Calculated properties

Q: What does HSE06 give for neutral V(Sr) (3-fold site) in Sr₅BiAs₂ (I4/mcm, #140) (supercell of 32 atoms)?
A: The electronic DOS in a window of about ±0.4 eV centered on the Fermi energy is 0.220 states/eV per atom.

Q: What does PET-OMat-S (machine-learned potential) give for the (11-20) face of SrHfSb₂ (R-3m, #166) (6.3 Å slab)?
A: The surface energy is 0.72 J m-2.

Q: What does SevenNet-0 (machine-learned potential) give for the (100) surface of Co2NiAl5 (I4mm) (5.9 Å film)?
A: The surface energy is 1.25 J m-2.

Q: What does LDA give for Cl substituting for N in Mg3AuN (Pm-3m) (1 in 8) (remark: doubtful)?
A: The electronic DOS in a window of about ±0.4 eV centered on the Fermi energy is 0.311 states/eV per atom.